Computed values

When I-precovered Ru(0001) (2.5 I per nm²) with adsorbed PF₃ (surface cell area 1.59 nm²) is calculated with rev-vdW-DF2 (remark: the layer rearranges into a lower form than its reference; the search may have missed a lower arrangement of the layer), the shortest P–Ru bond length between adsorbate and surface is 2.19 Å and the d_max(F-P) within the adsorbate is 1.60 Å.